Simulation summary

Calculations on CrAlLi2O4 in Pc with r2SCAN+U yield a ΔHf of -2.68 eV/atom.

Calculations on MnMg3S4 in Pm-3m with r²SCAN yield a volume per atom of 17.5 Å3/atom.

Calculations on PtRhRu in I4mm with r²SCAN yield a theoretical bandgap of 0.00 eV.

Calculations on AlRh4S8 in P-3m1 with the learned potential PET-MAD, at its own relaxed structure and not DFT's yield a volume after relaxation with a machine-learning potential only of 17.16 Å3/atom, a ML-potential formation energy at its own relaxed geometry of -0.617 eV/atom and a ΔE_hull from MLFF-only structural relaxation of 118 meV atom⁻¹.